Calculated properties

crystal, space group, theory, result
LiGd₂OsO₆, P2₁/c, r²SCAN, quadrupole coupling size (Gd) 444 MHz; highest NQR line (Gd) 227 MHz
Ti2TaAg, P4/mmm, r²SCAN, quadrupole coupling size (Ta) 248 MHz; highest NQR line (Ta) 53.1 MHz; field gradient Vzz (Ag) -5.67 ×10²¹ V/m²; field gradient's asymmetry (Ag) 0.00